DFT results

1. TiGeO4 in Cmmm, neutral Ti-on-Ge antisite, 24-atom cell: HSE06 theoretical maximum gap around the Fermi energy 3.054 eV, theoretical highest occupied to lowest unoccupied eigenvalue gap 3.054 eV
2. ZrPbK2Se4 in #10, neutral Pb-site vacancy, 32 atoms/cell: MVS theoretical maximum gap around the Fermi energy 0.710 eV, theoretical highest occupied to lowest unoccupied eigenvalue gap 0.231 eV
3. Rb2SeBr4 in #139: HSE06 theoretical maximum gap around the Fermi energy 2.983 eV, theoretical highest occupied to lowest unoccupied eigenvalue gap 2.983 eV
4. Cu3CsS2 in #164: HSE06 theoretical maximum gap around the Fermi energy 2.684 eV, theoretical highest occupied to lowest unoccupied eigenvalue gap 2.684 eV